Computed values

compound  symmetry  system  method  remark  surface energy σ [J/m²]
(110) tetragonal Au2 Rh1 Sc3 surface  #123  9.3 Å film  vdW-DF3-opt2  doubtful: it includes the strain energy of another functional's geometry  1.4
(110) orthorhombic Be1 S2 Zn1 surface  #31  9.7 Å film  r²SCAN  -  1.2